First-principles data

formula, space group, system, theory, remark, result
orthorhombic Ti2WMoS2Se6, Pmm2, -, vdW-DF-cx, -, "near-Fermi-level density of states (DOS, window half-width ≈ 0.4 eV) 0.567 states/eV per atom"
trigonal WMo2O8, P-3m1, -1.5% biaxial strain in the (0001) plane, r²SCAN, -, calculated Eg 0.00 eV
tetragonal BaIr2Sn2, I4/mmm, -, PBEsol, -, atomic volume 23.3 Å3/atom
rhombohedral Cu2SnSb, R3m, on the lattice of Au2SnSb, HISS, -, calculated Eg 0.00 eV
trigonal Ga2AlP3, P3m1, on the lattice of Ga2AlAs3, MACE-MPA-0 (machine-learned potential), -, lowest ω_opt(Γ) (< 0 if imaginary) 51.11 1/cm
cubic YAu5, F-43m, -, SevenNet-0 (machine-learned potential), -, Voigt–Reuss–Hill shear modulus 18.03 GPa; Hill-averaged Young's modulus 51.45 GPa; C11 130.2 GPa; C12 109.9 GPa; C44 26.53 GPa; Poisson's ratio (Voigt–Reuss–Hill average) 0.426
monoclinic CdHgZn2S4, Cm, -, HLE16, -, calculated Eg (direct) 2.240 eV
In5Ge, Cmmm, -, MACE-MPA-0 (machine-learned potential), doubtful: it relaxed to a cell whose proportions differ from the given one's by over 8%, formation energy from the elements 0.07 eV per atom